First-principles data

| formula | system | theory | remark | result |
|---|---|---|---|---|
| amorphous SiO2 with 4.1 OH per nm² | reaction O-[C4H12NSi]* + Mo(NMe2)4 → O-Mo(NMe2)3* + [C4H12NSi]NMe2 (Mo(NMe2)4 = tetrakis(dimethylamido)molybdenum) at a full inhibitor layer of bis(dimethylamino)dimethylsilane (bound by SiMe2(NMe2)2 + H* → SiC4H12N* + C2H7N; 2.1 per nm²), 1.45 nm² cell, gas at 10 Pa | transition-state theory on ωB97M-V//r²SCAN+rVV10 | not checked against measurements; from a constrained structure, not a true saddle; one patch of a glass that a learned potential made; the slab has a lower form; with estimated vibrations | log10 of the surface reaction rate constant relative to the adsorbed state, k in s⁻¹, T = 250 °C -16.9 |
| amorphous Si3N4 slab terminated by F (4.3 per nm²) and NH (4.3 per nm²) | reaction N-H* + Ru(EtCp)2 → N-Ru(EtCp)* + EtCpH (Ru(EtCp)2 = bis(ethylcyclopentadienyl)ruthenium), 1.16 nm² cell | HSE06-D3(BJ)//r²SCAN+rVV10 | not checked against measurements; its edge-sharing tetrahedra may be unusually reactive; one patch of a glass that a learned potential made; the slab has a lower form | reaction energy to the adsorbed products, relative to the separated reactants 0.67 eV; ΔE_rxn (separated reactants → separated products) 2.35 eV; desorption energy of the gaseous by-product 1.68 eV |
| clean (100)-oriented TiN surface | reaction Ru(EtCp)2 → C14H17Ru* + H* (by C-H scission, on the surface's metal atoms; Ru(EtCp)2 = bis(ethylcyclopentadienyl)ruthenium) at a full inhibitor layer of diethyl disulfide (bound by Et2S2 → 2 C2H5S*; 2.8 per nm²), 1.78 nm² cell, gas at 10 Pa | transition-state theory on rev-vdW-DF2//r²SCAN+rVV10 | not checked against measurements; from a constrained structure, not a true saddle; its electronic state is in doubt; the final products' energy is unknown; with estimated vibrations | log10 of the site-normalised net rate (s⁻¹) at 150 °C, parallel reactions not considered -28.2; log10 of the site-normalised net rate (s⁻¹) at 250 °C, parallel reactions not considered -23.0; log10 of the site-normalised net rate (s⁻¹) at 350 °C, parallel reactions not considered -19.5 |
| a-HfO2 (F coverage: 6.7 nm⁻²) | reaction Ru(EtCp)2 → Ru(EtCp)* + EtCp* (Ru(EtCp)2 = bis(ethylcyclopentadienyl)ruthenium) at a full inhibitor layer of aniline (bound by aniline → aniline*; 3.3 per nm²), 1.19 nm² cell, gas at 10 Pa | transition-state theory on r²SCAN+rVV10 | not checked against measurements; from a constrained structure, not a true saddle; one patch of a glass that a learned potential made; the slab has a lower form; with estimated vibrations | log10(ν / s⁻¹) of the reaction out of the adsorbed state at 250 °C 13.3; log10 of the surface reaction rate constant relative to the adsorbed state, k in s⁻¹, T = 250 °C -31.1 |
| bare WC(0001), W termination | reaction MoCl5 → MoCl4* + Cl* at a full inhibitor layer of (dimethylamino)trimethylsilane (bound by SiMe3(NMe2) → SiC4H12N* + CH3*; 1.1 per nm²), 0.88 nm² cell, gas at 10 Pa | transition-state theory on rev-vdW-DF2//r²SCAN+rVV10 | not checked against measurements; an upper limit; with estimated vibrations | decadic logarithm of the reaction probability per incident molecule at 400 °C 0.0 |
| bare (111) face of copper | reaction SiH3(NSi2H6) → SiH3* + NSi2H6* at a full inhibitor layer of aniline (bound by aniline → C6H6N* + ½ H2; 5.4 per nm²), 1.48 nm² cell, gas at 10 Pa | transition-state theory on optB88-vdW//r²SCAN+rVV10 | not checked against measurements; from a constrained structure, not a true saddle; the top may be a constrained point on the way into the layer; with estimated vibrations | log10 of the surface reaction rate constant relative to the adsorbed state, k in s⁻¹, T = 250 °C -43.6 |
| bare amorphous Al2O3 | reaction Ru(tmm)(CO)3 → Ru(tmm)(CO)2* + CO (Ru(tmm)(CO)3 = tricarbonyl(trimethylenemethane)ruthenium) at a full inhibitor layer of aniline (bound by aniline → C6H6N* + H*; 2.7 per nm²), 1.11 nm² cell | ωB97M-V//r²SCAN+rVV10 | not checked against measurements; one patch of a glass that a learned potential made | reaction energy to the adsorbed products, relative to the separated reactants 1.32 eV; ΔE_rxn (separated reactants → separated products) 1.16 eV |
| bare (0001) face of ruthenium | reaction Ru(EtCp)2 → C14H17Ru* + H* (by C-H scission; Ru(EtCp)2 = bis(ethylcyclopentadienyl)ruthenium) at a full inhibitor layer of phenol (bound by phenol → C6H5O* + ½ H2; 2.5 per nm²), 1.57 nm² cell, gas at 10 Pa | transition-state theory on optB88-vdW//r²SCAN+rVV10 | not checked against measurements; assumes that the H is carried off; the inhibitors move aside, over an unknown barrier; with estimated vibrations | log10 of the site-normalised net rate (s⁻¹) at 150 °C, parallel reactions not considered -13.8; log10 of the site-normalised net rate (s⁻¹) at 250 °C, parallel reactions not considered -11.5; log10 of the site-normalised net rate (s⁻¹) at 350 °C, parallel reactions not considered -9.9 |
| bare (110) face of tungsten | reaction [C4H9S]* + W(CO)6 → [C4H9S]W(CO)5* + CO at a full inhibitor layer of butanethiol (bound by BuSH → C4H9S* + ½ H2; 6.1 per nm²), less one molecule per cell,, 1.48 nm² cell, gas at 10 Pa | transition-state theory on rev-vdW-DF2//r²SCAN+rVV10 | not checked against measurements; from a constrained structure, not a true saddle; the reference layer relaxed to a lower form; the top may be a constrained point on the way into the layer; with estimated vibrations | Arrhenius activation energy Ea with the adsorbed state as initial state, T = 250 °C 2.06 eV; log10 of the surface reaction rate constant relative to the adsorbed state, k in s⁻¹, T = 250 °C -10.7; decadic logarithm of the reaction probability per incident molecule at 250 °C -24.0 |
| Si(100)-(2×1), with one H on each dimer atom | reaction Si-H* + Mo(NtBu)2(NMe2)2 → Si-Mo(NtBu)2(NMe2)* + HNMe2 (Mo(NtBu)2(NMe2)2 = bis(tert-butylimido)bis(dimethylamido)molybdenum), 2.36 nm² cell, gas at 10 Pa | transition-state theory on rev-vdW-DF2//r²SCAN+rVV10 | this method missed its lab check on sticking probabilities; a higher saddle may lie on the way | log10 of the site-normalised net rate (s⁻¹) at 150 °C, parallel reactions not considered -1.7; log10 of the site-normalised net rate (s⁻¹) at 250 °C, parallel reactions not considered -1.8; log10 of the site-normalised net rate (s⁻¹) at 350 °C, parallel reactions not considered -1.9; log10 of the site-normalised net rate (s⁻¹) at 450 °C, parallel reactions not considered -1.9 |
| bare (111) face of iridium | reaction Hf(NMe2)4 → C8H23HfN4* + H* (by C-H scission; Hf(NMe2)4 = tetrakis(dimethylamido)hafnium), 1.02 nm² cell, gas at 10 Pa | transition-state theory on r²SCAN+rVV10 | this method missed its lab check on sticking probabilities; crowded by its periodic images | Arrhenius activation energy Ea with the adsorbed state as initial state, T = 250 °C 0.52 eV; log10(ν / s⁻¹) of the reaction out of the adsorbed state at 250 °C 12.6; log10 of the surface reaction rate constant relative to the adsorbed state, k in s⁻¹, T = 250 °C 7.6; lg(k_rev/s⁻¹), T = 250 °C 3.2; decadic logarithm of the reaction probability per incident molecule at 250 °C 0.0 |
| Cu2O(100) with 5.6 bridging OH per nm² (a model of copper's native oxide) | bis(ethylcyclopentadienyl)ruthenium adsorbed on a full inhibitor layer of 3-hexyne (bound by hexyne + H* → C6H11*; 2.8 per nm²), 1.43 nm² cell, gas at 10 Pa | transition-state theory on rev-vdW-DF2//r²SCAN+rVV10 | not checked against measurements; with estimated vibrations | base-10 logarithm of the equilibrium fractional coverage of the intact adsorbate at 250 °C, without reactions -9.1 |